First-principles data

According to GLLB-SC, Na₂PtH₄ (space group I4/mmm, no. 139) (-1.5% (100) biaxial strain) has a theoretical band-gap energy of 5.3 eV. At the PBE level, SnGe7 (space group R3) (+1.2% biaxial strain in the (0001) plane) shows a strain component in the direction normal to (0001) of -1.102 %. According to PBE, Be₂LuN₂Cl (space group P6̄m2, no. 187) has a ΔHf of -1.0 eV atom⁻¹. At the PBEsol level, LaCd₄ (space group I4/mmm, no. 139) shows a cell volume per atom of 24 Å³ per atom. According to LDA, Ga8P3As2Sb3 (space group Pm) has a cell volume per atom of 23 Å³ per atom. At the GFN1-xTB (tight binding) level, AgCl (space group Pm-3m) shows an energy relative to the rock-salt phase of 48.65 meV/atom. According to PBEsol, BeF₂ (space group Fm3̄m, no. 225) (remark: doubtful: it includes the strain energy of another functional's geometry) has a ΔHf of -2.4 eV atom⁻¹. In the lab, BeF2 (phase not stated) shows a formation enthalpy of -1000 kJ/mol (298 K). According to PET-MAD-S 1.6+D3(BJ) (machine-learned potential), Janus SnSSe (space group P3m1, no. 156) (+0.75% (0001) biaxial strain) has an E_strain of 1.236 meV/atom and a mean biaxial stress (tension positive) of 1.072 GPa. According to r²SCAN, InScAl₂N₄ (space group P3m1, no. 156) has a frequency of the lowest Γ-point optical mode (negative values denote imaginary frequencies) of 87.58 cm-1 and an average ε∞ of 5.337. According to PBE, a freestanding sheet of Sn₂SSe (lattice fixed to that of Ge₂SSe) has an average electron effective mass of 1.40 m₀. According to PBEsol, Ga₂InN₃ (space group P3̄m1, no. 164) has a cell volume per atom of 10 Å³ per atom. According to PBEsol, CoAgAl₂ (space group P4/mmm, no. 123) ((001) biaxial strain, ε∥ = -3.6%, ε⊥ = 0) has a total magnetic moment per atom of 0.1 μ_B/atom.